Simulation summary

[r²SCAN+rVV10] AuSn₄ (001)/Sm₂O₂S (0001) interface (remark: this method failed a lab check: work of separation): work of separation W_sep = 0.56 J/m2
[r²SCAN+rVV10] CsAu (100)/Sr₃Ti₂O₇ (001) interface: work of separation W_sep = 0.33 J/m2, shortest interfacial contact distance = 3.13 Å, interface dipole potential = 0.83 eV